Calculated properties

Compound  Symmetry  Case  Method  Result  experiment
AgMg(SO4)2  C2/m  -  DFT-r2SCAN  formation energy -1.57 eV per atom  -
Li4GeO3(O2)  Pmn21  -  evGW0  calculated band gap 4.90 eV  -
LaIr3Ge2  P6/mmm  -  DFT-r2SCAN  density 13.41 g/cm³; energy above competing phases -1 meV/atom; states at Fermi level 0.23 per eV per atom  -
MgPt3S4  Pm-3n  no spin  DFT-r2SCAN  shear modulus 34 GPa; Young's modulus 93 GPa  -
Cs2S2  Pa-3  -  r²SCAN+rVV10  magnetic moment 0.00 μB per atom  -
YAu2Si2  I4/mmm  (101) face  DFT-r2SCAN  surface energy 1.15 J/m²  -
TlLuS2  R-3m  -  DFT-r2SCAN  density 7.35 g/cm³; energy above competing phases -36 meV/atom; cohesive energy 4.76 eV/atom  -
LiNO2  Imm2  -  DFT-HSE06  formation energy -0.86 eV per atom  LiNO2 (phase not stated): formation enthalpy -0.9649 eV/atom (298 K)
Pr4Lu2O9  C2/m  -  DFT-r2SCAN  formation energy -3.65 eV per atom  -
ScHCl2  P63/mmc  -  r²SCAN+rVV10  density 2.90 g/cm³; energy above competing phases -7 meV/atom; cohesive energy 4.20 eV/atom  -
LiMnPdGe  F-43m  -  DFT-r2SCAN  magnetic moment 1.04 μB per atom  -
La4LuIrPb2  I4/mcm  -  DFT-r2SCAN  magnetic moment 0.02 μB per atom  -
Na2PtS3  C2/m  -  HSEsol  formation energy -0.85 eV per atom  -
Cs2CuSb  Cmcm  -  DFT-r2SCAN  electronic permittivity by r2SCAN 6.22  -
RbMgHfF7  Cmcm  -  DFT-HSE06  calculated band gap 9.10 eV  -
AgPbBiTe3  Imm2  -  r²SCAN+rVV10  volume 30.7 Å³ per atom  -
RbBO2  R-3c  -  DFT-r2SCAN  density 3.30 g/cm³; energy above competing phases -51 meV/atom; cohesive energy 5.60 eV/atom  -
Cu4Mn7O16  P2/m  -  DFT-r2SCAN  calculated band gap 0.14 eV  -
YFeGe2  P21/m  -  DFT-r2SCAN  largest atomic moment 1.77 μB; magnetisation 0.00 T; size of the spin polarisation at Fermi level 0.0 %; lead of parallel spins over the best other order -68 meV per magnetic atom  -
K2Pb2O3  I213  -  DFT-r2SCAN  electronic permittivity by r2SCAN 4.69  -
RhTe6I3  R-3c  -  DFT-HSE06  calculated least direct gap 1.44 eV  -
KCuNiF6  P42/mmc  -  r²SCAN+U  volume 12.9 Å³ per atom  -
Sc2Fe3Al  P63/mmc  -  DFT-r2SCAN  volume 15.3 Å³ per atom  -
MgMn3Sn2  P4mm  -  DFT-r2SCAN  calculated band gap 0.00 eV  -